AM05 predicts that MgTl2SiTe4 in I-42m (+3% uniaxial strain along [100]) has a calculated E_g^dir of 0.613 eV.

DFT-PBEsol predicts that ZnPb3S3Te in #160 (remark: without LO-TO splitting) has a highest Γ-point phonon frequency of 294 1/cm.